Computed values

ordered In<sub>0.1</sub>Ga<sub>0.1</sub>Al<sub>0.8</sub>As<sub>0.4</sub>Sb<sub>0.6</sub> [Pm, monoclinic] by mTASK → electron band mass 0.15 mₑ
wurtzite CdO [P6<sub>3</sub>mc, hexagonal] by GGA-PBEsol → a-axis length 3.638 angstrom, lattice constant c 5.686 angstrom, ρ 6.544 g/cm^3, mean nearest-neighbour distance 2.192 angstrom, minimum atomic pair distance r<sub>min</sub> 2.192 angstrom [lab value: CdO (cubic, Fm-3m): density = 8150 kg/m³, or 8.15 g/cm³ (298 K)]
(100)-oriented SnPb<sub>4</sub>Te<sub>5</sub> surface [I4/mmm, tetragonal], 9.1 Å film by PET-OMat-S (machine-learned potential) → surface energy γ 0.18 J/m2
(100)-oriented MgS surface [P4<sub>2</sub>/mnm, tetragonal], 10.2 Å film by HSE → theoretical bandgap 4.60 eV
ordered ZrCuSi<sub>0.25</sub>Ge<sub>0.75</sub>As [I-42m, tetragonal] by SOGGA → theoretical bandgap 0.00 eV
Au<sub>3</sub>Ba<sub>2</sub>Si [Pmm2, orthorhombic], Ga substituting for Au (GaAu) (next to 2 Si), 1 in 12 by HSE → substitutional energy 0.18 eV
(100)-oriented CuLuAs<sub>2</sub> surface [P4/nmm, tetragonal], 3.8 Å film by HSE03 → E<sub>vac</sub> − E<sub>VBM</sub> 4.62 eV
RhPt [R-3m], (10-11) surface, 9.4 Å film by GGA-PBEsol → work function 5.47 eV
ZnSc<sub>2</sub>Y [P4mm, tetragonal], neutral Sc-site vacancy (VSc) (4-fold site), 32-atom cell by GGA-PBEsol → DOS near E<sub>F</sub> (about ±0.4 eV) 1.358 states/eV per atom
Sc5Ir4Pd [P4/mmm], (110) surface, 8.9 Å film by GGA-PBEsol → work function 4.12 eV
(110)-oriented Fe<sub>2</sub>La<sub>2</sub>P<sub>2</sub>N surface [C2/m, monoclinic], 6.9 Å film by AM05 → work function 1.70 eV
(010)-oriented CdLiCsO<sub>2</sub> surface [P-1, triclinic], 5.6 Å film by BLYP+D3(BJ) (remark: doubtful: it includes the strain energy of another functional's geometry) → surface energy γ 0.88 J/m2
Ag<sub>3</sub>Pt<sub>2</sub>Sc<sub>3</sub> [P-62m, hexagonal] by r²SCAN → DOS near E<sub>F</sub> (about ±0.4 eV) 0.565 states/eV per atom, G<sub>Hill</sub> 37.68 GPa, VRH Young's modulus 101.0 GPa, elastic tensor component C<sub>11</sub> 164.4 GPa, elastic tensor component C<sub>12</sub> 89.99 GPa, elastic tensor component C<sub>13</sub> 83.63 GPa
Ga<sub>2</sub>AlCd<sub>3</sub>As<sub>3</sub>Se<sub>3</sub> [Cm, monoclinic] by r²SCAN → formation energy per atom -0.60 eV atom⁻¹
La3Pd4Ge4 [C2/m], Si substituting for Ge (5-fold site), 1 in 12 by r2SCAN+SOC → DOS near E<sub>F</sub> (about ±0.4 eV) 0.611 states/eV per atom
Fe2CoPd9 [P4/mmm], Pt substituting for Pd (site 1 of 4), 1 in 36 by r²SCAN → a-axis length 3.847 angstrom, lattice constant c 11.64 angstrom, average distance from the dopant site to its 12 nearest neighbors 2.730 angstrom, relative change in mean atomic volume 0.025 %